First-principles data

According to DD-r²SCAN, a sodium–titanium defect pair (Na_Mg–Ti_Mg) in magnesium oxide (Fm-3m, cubic) (charge-state-specific ground-state geometry) (remark: not checked against measurements) has a relaxation volume (charge state -1, electron reservoir at the VBM) of 9.2 Å³ and a relaxation volume ΔV_rel of the -1 charge state, Fermi energy at the conduction band edge of -1.1 Å³.